ZnAgCuPt₆ in Fmm2, #42
functional: DFT-PBEsol
volume: 15 Å³ per atom

Zn₃HgCdS₅ in Pm, #6
functional: DFT-PBEsol
volume: 21 Å³ per atom